Computed values

According to r²SCAN+rVV10, the K2ZrGe2O7 (113) surface [C2/c] has a γ_surf of 1.2 J/m^2.